When AcLaTl$_2$S$_4$ [P2/m] is calculated with HSE06, the formation energy is -1.67 eV per atom.